Computed values

r²SCAN+rVV10 run on YPS4 [P-1, triclinic] finished: Y-projected ⟨ωph⟩ = 140 cm-1, P-projected ⟨ωph⟩ = 411 cm-1, S-projected ⟨ωph⟩ = 251 cm-1
r²SCAN+rVV10 run on 2H-MoSe2 finished: Mo-projected ⟨ωph⟩ = 233 cm-1, Se-projected ⟨ωph⟩ = 190 cm-1
r²SCAN run on SrB2S4 [R-3, rhombohedral] finished: Sr-projected ⟨ωph⟩ = 87 cm-1, B-projected ⟨ωph⟩ = 653 cm-1, S-projected ⟨ωph⟩ = 257 cm-1
r²SCAN run on Al4TiO8 [C2/m] finished: Al-projected ⟨ωph⟩ = 443 cm-1, Ti-projected ⟨ωph⟩ = 316 cm-1, O-projected ⟨ωph⟩ = 511 cm-1
r²SCAN run on melilite-type Ba2MgGe2O7 finished: Ba-projected ⟨ωph⟩ = 100 cm-1, Mg-projected ⟨ωph⟩ = 352 cm-1, Ge-projected ⟨ωph⟩ = 294 cm-1, O-projected ⟨ωph⟩ = 430 cm-1
r²SCAN run on SrMg2Pd [Cmcm, orthorhombic] finished: Sr-projected ⟨ωph⟩ = 94 cm-1, Mg-projected ⟨ωph⟩ = 193 cm-1, Pd-projected ⟨ωph⟩ = 88 cm-1
r²SCAN run on Ba2BiAlO6 [Fm-3m, cubic] finished: Ba-projected ⟨ωph⟩ = 119 cm-1, Bi-projected ⟨ωph⟩ = 168 cm-1, Al-projected ⟨ωph⟩ = 322 cm-1, O-projected ⟨ωph⟩ = 360 cm-1
r²SCAN+U run on LiCaNiF6 [P-31c, trigonal] finished: Li-projected ⟨ωph⟩ = 356 cm-1, Ca-projected ⟨ωph⟩ = 219 cm-1, Ni-projected ⟨ωph⟩ = 292 cm-1, F-projected ⟨ωph⟩ = 287 cm-1
r²SCAN run on hexagonal Ga2S3 finished: Ga-projected ⟨ωph⟩ = 180 cm-1, S-projected ⟨ωph⟩ = 262 cm-1
r²SCAN run on LiBa2B5O10 [P2_1/m, monoclinic] finished: Li-projected ⟨ωph⟩ = 473 cm-1, Ba-projected ⟨ωph⟩ = 97 cm-1, B-projected ⟨ωph⟩ = 890 cm-1, O-projected ⟨ωph⟩ = 535 cm-1
r²SCAN+rVV10 run on InRhF6 [C2/m] finished: In-projected ⟨ωph⟩ = 174 cm-1, Rh-projected ⟨ωph⟩ = 261 cm-1, F-projected ⟨ωph⟩ = 325 cm-1
r²SCAN run on U2ZrS5 [Pnma] finished: U-projected ⟨ωph⟩ = 84 cm-1, Zr-projected ⟨ωph⟩ = 161 cm-1, S-projected ⟨ωph⟩ = 239 cm-1
r²SCAN run on Cr23C6-type Mo2Co21B6 finished: Mo-projected ⟨ωph⟩ = 181 cm-1, Co-projected ⟨ωph⟩ = 231 cm-1, B-projected ⟨ωph⟩ = 530 cm-1
r²SCAN run on Mg2VSbO6 [R3] finished: Mg-projected ⟨ωph⟩ = 331 cm-1, V-projected ⟨ωph⟩ = 292 cm-1, Sb-projected ⟨ωph⟩ = 241 cm-1, O-projected ⟨ωph⟩ = 456 cm-1
r²SCAN+rVV10 run on Ba3Mg2Sb4 [C2/m, monoclinic] finished: Ba-projected ⟨ωph⟩ = 78 cm-1, Mg-projected ⟨ωph⟩ = 210 cm-1, Sb-projected ⟨ωph⟩ = 96 cm-1
r²SCAN run on HfMnSi [Pnma] finished: DOS-weighted average phonon frequency ωav = 226 cm-1, Debye temperature θD from the average phonon frequency = 434 K, largest phonon band gap = 60 cm-1, ZPVE = 42.1 meV per atom, isochoric specific heat capacity (298 K) = 0.255 J/(g K)
r²SCAN run on MnCN2 [R-3m, rhombohedral] finished: Mn-projected ⟨ωph⟩ = 175 cm-1, C-projected ⟨ωph⟩ = 847 cm-1, N-projected ⟨ωph⟩ = 563 cm-1
r²SCAN run on SrNi2Al9 [P6/mmm, hexagonal] finished: Sr-projected ⟨ωph⟩ = 86 cm-1, Ni-projected ⟨ωph⟩ = 214 cm-1, Al-projected ⟨ωph⟩ = 248 cm-1
r²SCAN run on NbNiP [Pnma, orthorhombic] finished: DOS-weighted average phonon frequency ωav = 240 cm-1, Debye temperature θD from the average phonon frequency = 460 K, largest phonon band gap = 65 cm-1, ZPVE = 44.6 meV per atom, isochoric specific heat capacity (298 K) = 0.362 J/(g K)
r²SCAN+U run on CoSn(BO3)2 [R-3, rhombohedral] finished: Co-projected ⟨ωph⟩ = 203 cm-1, Sn-projected ⟨ωph⟩ = 208 cm-1, B-projected ⟨ωph⟩ = 903 cm-1, O-projected ⟨ωph⟩ = 532 cm-1
r²SCAN+rVV10 run on Li(O2)4 [R-3m, rhombohedral] finished: DOS-weighted average phonon frequency ωav = 371 cm-1, Debye temperature θD from the average phonon frequency = 712 K, largest phonon band gap = 875 cm-1, ZPVE = 69.0 meV per atom, isochoric specific heat capacity (298 K) = 1.32 J/(g K)
r²SCAN run on Mg4B6O12S [I-43m, cubic] finished: Mg-projected ⟨ωph⟩ = 331 cm-1, B-projected ⟨ωph⟩ = 839 cm-1, O-projected ⟨ωph⟩ = 587 cm-1, S-projected ⟨ωph⟩ = 262 cm-1
r²SCAN run on CsAlBP2O8(OH) [P2_1/c, monoclinic] finished: Cs-projected ⟨ωph⟩ = 67 cm-1, Al-projected ⟨ωph⟩ = 412 cm-1, H-projected ⟨ωph⟩ = 1683 cm-1, B-projected ⟨ωph⟩ = 848 cm-1, P-projected ⟨ωph⟩ = 664 cm-1, O-projected ⟨ωph⟩ = 551 cm-1
r²SCAN run on monazite-type SmPO4 finished: Sm-projected ⟨ωph⟩ = 136 cm-1, P-projected ⟨ωph⟩ = 651 cm-1, O-projected ⟨ωph⟩ = 512 cm-1